When the gas-phase dissociation Ir(C5Me5)(CO)2⁺ → Ir(C5Me5)(CO) + CO⁺ is calculated with ωB97M-V//ωB97X-D3(BJ) (remark: not checked against measurements; a ground state's spin is unsure), the 0 K dissociation energy is 10.33 eV.
We ran ωB97M-V/SMD//B3LYP-D4 on Si–C bond hydrolysis of the low-k SiCOH model cluster SiF3-CH3 in liquid water (associative mechanism, in pure water, 3 extra water molecules treated explicitly) (remark: this method missed its lab check) and found that its ΔG‡ component at 25 °C from the electronic energy in vacuum is 168.1 kJ mol⁻¹, its continuum solvation component of the Gibbs free energy barrier at 25 °C is -59.9 kJ mol⁻¹, its ΔZPE‡ at 25 °C is -1.4 kJ mol⁻¹, its thermal enthalpy contribution to ΔG‡ at 25 °C is -2.4 kJ mol⁻¹ and its -TΔS term in the Gibbs free energy barrier at 25 °C is 48.4 kJ mol⁻¹.
We ran transition-state theory on optB88-vdW//r2SCAN+rVV10 (no better than guessing on published processes) on the initial uptake of WCl5 with no inhibitor on OH-terminated Cu2O(100) (5.6 bridging groups per nm², a model for native Cu oxide) relative to OH-terminated amorphous SiO2 (4.1 groups per nm²) (p_precursor = 10 Pa) (remark: r2SCAN+rVV10 missed its lab check on sticking probabilities; first steps on ideal surfaces, not a film's selectivity; one patch of a glass that a learned potential made; the slab has a lower form; this approach missed its lab check on selectivity) and found that its lg of the uptake rate on surface-oxidised Cu relative to that on SiO2, at 250 °C is 0.1, its lg of the uptake rate on surface-oxidised Cu relative to that on SiO2, at 400 °C is 0.7 and its lg of the uptake rate on surface-oxidised Cu relative to that on SiO2, at 550 °C is 1.2.
When a Zn atom (bonded to 4 O; 3.56 Å from the defect) at an O vacancy (charge 0; the missing O was bonded to 1 Ga and 3 Zn; nearest metals Ga at 1.4 Å, Zn at 1.7 Å, Zn at 2.0 Å, Zn at 2.2 Å and In at 2.9 Å) in amorphous In-Ga-Zn oxide (In:Ga:Zn = 1:1:2) is calculated with LAK on r2SCAN geometries (remark: such values missed their lab check; a learned potential made the glass), the C_Q (e²qQ/h) of ⁶⁷Zn is 11.9 MHz.
We ran PBE0-D3(BJ)//ωB97X-D3(BJ) on the homogeneous gas-phase protolytic reaction between SiCl(CH3)3 and HCOOH producing Si(CH3)3(OCHO) and HCl (remark: the same calculation in ωB97M-V missed its lab check on activation energies) and found that its Δ‡H at 298 K (singlet PES, referenced to separated reactants) is 92.3 kJ mol⁻¹.
When carbon at the asymmetric (8 -9 1 5)/(4 -3 -1 -15) grain boundary with 86° misorientation in hexagonal close-packed ruthenium (energetically lowest configuration sampled, 1.93 solute atoms per square nanometre) is calculated with r²SCAN (remark: not checked against measurements), the E_seg relative to the most stable site in bulk Ru, averaged per solute atom (negative if bound) is -1.55 eV.
When the Σ31 (651)[-111] symmetric tilt grain boundary in CsCl-type RhAl is calculated with RPBE (remark: not checked against measurements), the separation work is 2.32 J m-2.
When the reaction AlCpCl2* → AlCl2* + (Cp)* on Al/Co-terminated CoAl(110) is calculated with RPBE//rev-vdW-DF2 (remark: this method puts whole depositions too far uphill), the energy of reaction with all species adsorbed separately is 0.17 eV.
When the reaction O-H* + O-Si(nPr)(OMe)2* → (O)2Si(nPr)(OMe)* + MeOH (later ligand exchange; following O-H* + Si(nPr)(OMe)3 → O-Si(nPr)(OMe)2* + MeOH; the grafted Si is bonded to one O of the surface) on amorphous SiO2 with 4.1 OH per nm² (1.45 nm² cell) is calculated with HSE06-D3(BJ)//r2SCAN+rVV10 (remark: not checked against measurements; one patch of a glass that a learned potential made), the ΔE_rxn (separated products) is 0.75 eV, the ΔE(ads. products), pre-desorption reaction energy is 0.40 eV and the desorption energy of the volatile product is 0.35 eV.
When the reaction OMe* → H2C=O* + H* (ligand's decomposition on a metal; following MeOH → OMe* + H) on clean molybdenum (110) surface (surface supercell of 1.12 nm²) is calculated with r2SCAN+rVV10, the transition-state Bader charge of the reacting C atom is 0.38 e, the transition-state Bader charge of the reacting O atom is -1.20 e and the transition-state Bader charge of the reacting H atom is -0.18 e.
We ran r2SCAN ΔSCF on r2SCAN+rVV10 geometries on a surface Ga atom (bonded to 4 O; 2.0 Å below the surface's top heavy atom; one of 2 alike) of amorphous InGaZnO4 with 6.9 OH per nm² (remark: its lab check passed, but had no case like this; one small patch, and a learned potential made the glass; the surface is metastable, as it has a lower form; its calibration, in a metal, may not carry over) and found that its vacuum-referenced Ga 2p3/2 core-level binding energy calibrated against one experimental peak is 1121.90 eV.
We ran rev-vdW-DF2//r2SCAN+rVV10 on the reaction BuPO3H2 → O2P(OH)Bu* + H* (by O-H scission, on the surface's metal atoms; BuPO3H2 = butylphosphonic acid) on bare cubic TaN(100), distorted (supercell area of 1.54 nm²) (remark: r2SCAN+rVV10 missed its lab check on barriers; a structure isn't fully relaxed; its electronic state is in doubt; the adsorbed molecule has all but reacted; the ideal slab's distortion is peculiar to this cell) and found that its activation barrier relative to the adsorbed state is 0.78 eV.
We ran HSE06 on a P_{Ge}-Va_{Si} pair in zincblende SiGe (F-43m, cubic) (an ordered alloy, charge 0, spin 1/2, about Cs symmetry, nucleus: Si with 4 Ge at 2.40 Å, 6.08 Å from the atom with the most spin) (remark: the isotropic part lacks core polarization) and found that its ²⁹Si A-tensor principal component of least magnitude is -9.43 MHz, its median-magnitude eigenvalue of A(²⁹Si) is -9.93 MHz and its largest-magnitude principal value of the ²⁹Si hyperfine tensor is -15.9 MHz.
When gaseous SiMe3(OiPr) is calculated with PBE0-D3(BJ), the molecular dipole is 0.96 D, the E_HOMO is -7.51 eV, the theoretical HOMO-LUMO separation is 7.26 eV, the zero point energy is 549.6 kJ mol⁻¹, the molar entropy under standard conditions of pressure, 298 K is 453 J/(mol K) and the calculated harmonic wavenumber of the strongest IR absorption band is 1060 cm^-1.
When the gas-phase reaction ZrEt4 + H2S → ZrEt3(SH) + C2H6 is calculated with PBE0-D3(BJ) (remark: not checked against measurements), the reaction enthalpy change, ΔH_rxn (298 K) is -156.4 kJ mol⁻¹ and the entropy of reaction at 298 K and 1 bar is -11 J/(mol K).
We ran rev-vdW-DF2 on atomic F on the Si-terminated C54-TiSi2(111) surface (axes a < b < c, the most weakly bound atom of an adsorbed layer of 4.4 F atoms/nm² (3 per cell), with the others left on the surface, most stable site) (remark: the clean surface is partly reconstructed; metastable, as a structure with another adatom moved lies lower) and found that its h_F above the clean-surface top atomic plane is 1.82 Å, its d_min(F–Si) is 1.64 Å, its r(F···F) to the closest other F in the layer is 4.78 Å and its net Bader charge of F is -0.84 e.